Compound & Space group & Method & Result \\
\hline
orthorhombic Ge4Mo2V3Zr & Amm2 & DFT-r2SCAN & ρ 7.884 g/cm³; mean nearest-neighbour (NN) spacing 2.525 Å; a 3.461 Å; b lattice parameter 9.278 Å; cell length c 9.529 Å; avg. distance from V to its 6 NNs 2.588 Å \\
Y4HfCN4 & I4/m & DFT-r2SCAN & ρ 7.029 g/cm³; mean nearest-neighbour (NN) spacing 2.360 Å; a 7.678 Å; cell length c 4.826 Å; avg. distance from N to its 6 NNs 2.425 Å; avg. distance from C to its 6 NNs 2.423 Å \\